Computed values

* dysprosium gold arsenide Dy3Au3As4 (I-43d, #220): r2SCAN meta-GGA energy of formation -0.96 eV per atom
* MnB4 (manganese tetraboride) (Pnnm, #58): r2SCAN meta-GGA energy of formation -0.23 eV per atom